[r2SCAN ΔSCF on r2SCAN+rVV10 geometries] Ir(111) slab with a p(2×2) array of O adatoms in threefold fcc positions (¼ monolayer), surface O atom (bonded to Ir, and to W of the adsorbate; 0.8 Å above the adsorbate-free surface's top heavy atom) beside intact adsorbed WCl5, 0.98 nm⁻² coverage (remark: its lab check passed, but had no case like this; a bond of the surface opens): O 1s BE (vs. E_F, one-point calibration to experiment) = 530.67 eV
[r2SCAN ΔSCF on r2SCAN+rVV10 geometries] bare, unpassivated (101) surface of the anatase polymorph of TiO2, O atom (bonded to C, and to Ti of the surface) of intact adsorbed HCOOH, 0.86 nm⁻² coverage: O 1s binding energy (referenced to the vacuum level of the adsorbate-free surface, calibrated to one measured line) = 538.29 eV, binding energy offset of the oxygen 1s photoemission peak from the substrate's own peak = 2.71 eV, O 1s core-level shift excluding final-state screening, relative to the same line of the substrate = 0.76 eV, final-state component of the O 1s CLS (referenced to the substrate line) = 1.95 eV
[HSE06 ΔSCF on r2SCAN+rVV10 geometries] bare monoclinic-phase HfO2 (-111) substrate, surface O atom (bonded to 3 Hf, and to Hf of the adsorbate; 0.4 Å below the adsorbate-free surface's top heavy atom) beside intact adsorbed Hf(NMe2)4, 0.76 nm⁻² coverage (remark: its lab check passed, but had no case like this): O 1s binding energy (referenced to the vacuum level of the adsorbate-free surface, calibrated to one measured line) = 535.29 eV, binding energy offset of the oxygen 1s photoemission peak from the substrate's own peak = -0.19 eV
[PBEsol ΔSCF on r2SCAN+rVV10 geometries] α-cristobalite SiO2(101) slab with single (Q3) silanols at a coverage of 4.9 nm⁻², surface O atom (bonded to H and Si, and to Al of the adsorbate; level with the adsorbate-free surface's top heavy atom) beside the adsorbed product of the step O-AlMe(OiPr)* + H → O-Al(OiPr)* + CH4 (earlier: AlMe2(OiPr) monomer binds at O-H and loses Me as CH4), 0.61 nm⁻² coverage (remark: its lab check passed, but had no case like this; the product may have lower forms): O 1s binding energy (referenced to the vacuum level of the adsorbate-free surface, calibrated to one measured line) = 539.74 eV, binding energy offset of the oxygen 1s photoemission peak from the substrate's own peak = 1.80 eV
[HSE06 ΔSCF on r2SCAN+rVV10 geometries] ZrO2(-111) (monoclinic, hydroxylated, bridging OH at 4.5 nm⁻²), surface O atom (bonded to H and Zr, and to C of the adsorbate; 0.7 Å above the adsorbate-free surface's top heavy atom) beside intact adsorbed hexafluoroacetylacetone (enol), 0.75 nm⁻² coverage (remark: its lab check passed, but had no case like this; at best metastable, as a reacted form is lower; a bond of the surface opens): O 1s binding energy (referenced to the vacuum level of the adsorbate-free surface, calibrated to one measured line) = 537.94 eV, binding energy offset of the oxygen 1s photoemission peak from the substrate's own peak = 3.30 eV
[PBEsol ΔSCF on r2SCAN+rVV10 geometries] H-terminated Si(100)-(2×1) (one H per dimer atom), O atom (in C2HF3O2; bonded to H and C) of reacted CF3COOH (inserted into a surface Si-Si bond), 0.85 nm⁻² coverage (remark: other products may be lower): O 1s binding energy (referenced to the vacuum level of the adsorbate-free surface, calibrated to one measured line) = 537.97 eV
[PBEsol ΔSCF on r2SCAN+rVV10 geometries] bare TiN(100) surface, O atom (bonded to N, and to Ti of the surface) of intact adsorbed NO, 0.86 nm⁻² coverage (remark: its lab check passed, but had no case like this): O 1s BE (vs. E_F, one-point calibration to experiment) = 531.46 eV
[PBEsol ΔSCF on r2SCAN+rVV10 geometries] amorphous InGaZnO4 with 6.9 OH per nm², surface O atom (bonded to Ga, and to Si of the adsorbate; 0.1 Å above the adsorbate-free surface's top heavy atom) beside the adsorbed product of the step O-H* + SiH3(NiPr2) → O-SiH3* + HNiPr2, coverage 0.86 per nm² (remark: its lab check passed, but had no case like this; one small patch, and a learned potential made the glass; the surface is metastable, as it has a lower form; the product may have lower forms): O 1s binding energy (referenced to the vacuum level of the adsorbate-free surface, calibrated to one measured line) = 536.10 eV, binding energy offset of the oxygen 1s photoemission peak from the substrate's own peak = 1.45 eV
[PBEsol ΔSCF on r2SCAN+rVV10 geometries] amorphous Al2O3 with 7.2 OH groups/nm², surface O atom (bonded to 2 Al; accepting an H bond from N; 2.4 Å below the adsorbate-free surface's top heavy atom) beside reacted Mo(NMe2)4 (turned into C8H25MoN4 (with H from the slab, on O)), 0.90 nm⁻² coverage (remark: its lab check passed, but had no case like this; one small patch, and a learned potential made the glass; the surface is metastable, as it has a lower form; other products may be lower): O 1s binding energy (referenced to the vacuum level of the adsorbate-free surface, calibrated to one measured line) = 535.39 eV, binding energy offset of the oxygen 1s photoemission peak from the substrate's own peak = -0.65 eV
[RPBE ΔSCF on r2SCAN+rVV10 geometries] bare NiAl(110) surface, O atom (bonded to C) of intact adsorbed CO, 1.08 nm⁻² coverage (remark: its lab check passed, but had no case like this): O 1s BE (vs. E_F, one-point calibration to experiment) = 532.35 eV
[RPBE ΔSCF on r2SCAN+rVV10 geometries] clean Cu(111) surface, O atom (in Cl3MoO; bonded to Mo, and to Cu of the surface) of reacted MoOCl4 (split into Cl3MoO (on Cu) and Cl (on Cu)), 1.14 nm⁻² coverage (remark: its lab check passed, but had no case like this; other products may be lower): O 1s BE (vs. E_F, one-point calibration to experiment) = 530.65 eV
[r2SCAN ΔSCF on r2SCAN+rVV10 geometries] Mo(110)-(2×1) with 0.5 ML of O in threefold hollow sites, O atom (bonded to C, and to 2 Mo of the surface; O-C 1.19 Å, O-surface Mo 2.40 to 2.56 Å) of intact adsorbed Mo(CO)6, 0.89 nm⁻² coverage (remark: its lab check passed, but had no case like this; at best metastable, as a reacted form is lower): O 1s BE (vs. E_F, one-point calibration to experiment) = 532.67 eV
[r2SCAN ΔSCF] a-SiO2 between two Ru(0001) contacts (1.1 extra O/nm²), mean line of the regular O atoms 3 to 5.5 Å from the metal in the amorphous SiO2 in a stack (remark: one small model of the interface; the oxide's binding energies are probably too high): O 1s BE (vs. E_F, calibrated to one measured line) = 532.27 eV
[RPBE ΔSCF on r2SCAN+rVV10 geometries] Ru(0001), with a full layer of H in fcc hollows, O atom (bonded to O, and to Ru of the surface; one of 2 alike) of intact adsorbed O3, coverage 0.99 per nm² (remark: at best metastable, as a reacted form is lower; a bond of the surface opens): O 1s BE (vs. E_F, one-point calibration to experiment) = 530.44 eV
[LAK ΔSCF on r2SCAN geometries] amorphous HfO2 between TaN(001) electrodes, O atom (bonded to 1 Ta at 2.12 Å and 3 Hf at 2.17 to 2.22 Å; 2.0 Å into the amorphous HfO2 from the electrode's outer plane) in a stack (remark: atoms' shifts narrowly missed their lab check; one small model of the interface; the oxide's binding energies are probably too high): O 1s BE (vs. E_F, calibrated to one measured line) = 531.64 eV
[LAK ΔSCF on r2SCAN geometries] HfO2 (amorphous) contacted on both sides by TiN(001), O atom (bonded to 3 Hf at 2.15 to 2.21 Å and 1 Ti at 2.21 Å; 2.2 Å into the amorphous HfO2 from the electrode's outer plane) in a stack (remark: atoms' shifts narrowly missed their lab check; one small model of the interface; the stack has a lower, rebuilt form; the oxide's binding energies are probably too high): O 1s BE (vs. E_F, calibrated to one measured line) = 531.50 eV